Simulation summary

## ZrSi3O8 (space group P2/m)
PBE0@PBE results
calculated electronic band gap: 4.0 eV